First-principles data

GGA-PBEsol gives the (11-20) face of Cd2RaP2 (space group No. 164) (slab thickness = 11.0 Å) a surface energy of 0.63 J/m^2.
HSE predicts that the (11-20) face of NiZr2AsP (space group No. 194) (slab thickness = 3.8 Å) (remark: doubtful: it includes the strain energy of another functional's geometry) has a surface energy of 1.69 J/m^2.
GGA-PBEsol predicts that the (101) face of Al4NiLa2Ge2 (space group No. 139) (slab thickness = 16.6 Å) has a surface energy of 1.23 J/m^2.
SOGGA gives the (100) face of BiScO3 (space group No. 62) (slab thickness = 11.7 Å) (remark: doubtful: it includes the strain energy of another functional's geometry) a surface energy of 0.94 J/m^2.
GGA-PBEsol gives the (10-10) face of wurtzite InN (space group No. 186) (slab thickness = 12.3 Å) a surface energy of 1.36 J/m^2.
GGA-PBEsol gives the (001) face of PtNbGe (space group No. 62) (slab thickness = 11.2 Å) a surface energy of 2.05 J/m^2.
vdW-DF3-opt2 gives the (100) face of Bi2CdBa2 (space group No. 36) (slab thickness = 10.0 Å) (remark: doubtful: it includes the strain energy of another functional's geometry) a surface energy of 0.68 J/m^2.
PET-MAD-S 1.6 (machine-learned potential) predicts that the (101) face of RuYSb2 (space group No. 129) (slab thickness = 11.8 Å) has a surface energy of 0.92 J/m^2.
MACE-MPA-0 (machine-learned potential) predicts that the (001) face of In2PdSc (space group No. 63) (slab thickness = 3.6 Å) has a surface energy of 1.05 J/m^2.
r²SCAN+SOC gives the (100) face of InCu2Rh (space group No. 119) (slab thickness = 7.8 Å) (remark: doubtful: it includes the strain energy of another functional's geometry) a surface energy of 1.56 J/m^2.
r²SCAN+D3(BJ) predicts that the (110) face of Ca2NH (space group No. 227) (slab thickness = 8.8 Å) has a surface energy of 1.52 J/m^2.
HSE gives the (110) face of Al2VTi (space group No. 123) (slab thickness = 9.6 Å) (remark: doubtful: it includes the strain energy of another functional's geometry) a surface energy of 1.89 J/m^2.
r²SCAN gives the (11-20) surface of 6R-CaSi2 (space group R-3m) (7.7 Å film) a surface energy of 0.99 J/m^2.
PET-MAD-S 1.6 (machine-learned potential) gives the (001) surface of TaIrSi (space group Pnma) (14.5 Å film) a surface energy of 2.91 J/m^2.
EAM (force field) predicts that the (010) surface of Ta3Mo (space group Immm) (4.6 Å film) has a surface energy of 2.07 J/m^2.
HSE predicts that the (100) face of Ag2Au8Cr (space group No. 2) (slab thickness = 9.8 Å) (remark: not the ground state; doubtful: it includes the strain energy of another functional's geometry) has a surface energy of 1.01 J/m^2.
vdW-DF3-opt1 gives the (001) face of ZnCu4Ni4 (space group No. 139) (slab thickness = 7.1 Å) (remark: doubtful: it includes the strain energy of another functional's geometry) a surface energy of 2.21 J/m^2.
PET-OMAD-S (machine-learned potential) predicts that the (110) face of Ga4Rh5Mo (space group No. 123) (slab thickness = 8.1 Å) has a surface energy of 1.69 J/m^2.
r²SCAN+D3(BJ)-ATM predicts that the (11-20) face of Nb2Zr2CN3 (space group No. 160) (slab thickness = 4.8 Å) has a surface energy of 3.05 J/m^2.
rVV10 gives the (100) face of Zr2Si (space group No. 139) (slab thickness = 9.7 Å) (remark: doubtful: it includes the strain energy of another functional's geometry) a surface energy of 1.95 J/m^2.
r²SCAN gives the (11-20) face of Al4NiCo2 (space group No. 160) (slab thickness = 6.8 Å) a surface energy of 1.71 J/m^2.
GGA-PBEsol predicts that the (100) face of Sn3IrCa (space group No. 107) (slab thickness = 4.7 Å) has a surface energy of 0.72 J/m^2.
MACE-MPA-0 (machine-learned potential) predicts that the (100) face of BiAg2BaAs (space group No. 129) (slab thickness = 7.0 Å) has a surface energy of 0.50 J/m^2.
HSE predicts that the (100) surface of LaCN2F (space group Cmcm) (5.8 Å film) has a surface energy of 0.75 J/m^2.